First-principles data

Q: What does PBEsol give for cubic Na₂KAlF₆ [Fm3̄m]?
A: The a-axis lattice constant is 8.445 angstrom, the density ρ is 2.493 g/cc and the nearest-neighbor distance averaged over all atoms is 2.107 angstrom.

Q: What does PBEsol give for InGaSeTe [Fmmm] (+1.5% uniaxial strain along [010])?
A: The a-axis lattice constant is 6.499 angstrom, the unit-cell parameter b is 11.51 angstrom, the unit-cell edge length c is 11.56 angstrom, the density ρ is 6.010 g/cc, the nearest-neighbor distance averaged over all atoms is 2.697 angstrom and the shortest Ga–neighbor distance in the first coordination shell is 2.447 angstrom.